{"compound": "pyridine adsorbed on bare β-Mo2N(001)", "system": "coverage 0.69 per nm², intact", "method": "r2SCAN+rVV10", "remark": "the surface is metastable, as it has a lower form", "shortest bond length between an C atom of the adsorbate and an Mo atom of the surface [angstrom]": 2.24, "shortest bond length between an N atom of the adsorbate and an Mo atom of the surface [angstrom]": 2.10, "maximum adsorption-induced C–C bond length change [angstrom]": 0.089, "largest C-N bond length change upon adsorption [angstrom]": 0.071}